Computed values

LDA predicts that Ga substituting for B (site 1 of 3) in YB4 in P4/mbm (1 in 32) has a density of states within about 0.4 eV of the Fermi level of 0.128 states/eV per atom.
MS-B86bl gives Cd substituting for Ti in δ′-Ti2N in I41/amd (1 in 20) a density of states within about 0.4 eV of the Fermi level of 0.509 states/eV per atom.
r2SCAN gives tetragonal YZrGe (yttrium zirconium germanide) in I4/mmm a density of states within about 0.4 eV of the Fermi level of 0.978 states/eV per atom.
MVS gives trigonal intermetallic Ti2Co4Al3 in P-3m1 a density of states within about 0.4 eV of the Fermi level of 0.469 states/eV per atom, a spin polarisation near the Fermi level of 15.02 % and a largest spin moment on one atom of 1.341 μB.